Computed values

crystal & symmetry & functional & result \\
\hline
Ba2Y2O5 & C2/m & r2SCAN & compression modulus 107 GPa \\
hexagonal ordered RbCuSe$_{0.5}$S$_{0.5}$ & P$\bar{6}$m2 & r2SCAN+rVV10 & modulus of elasticity in shear 27 GPa; E 67 GPa \\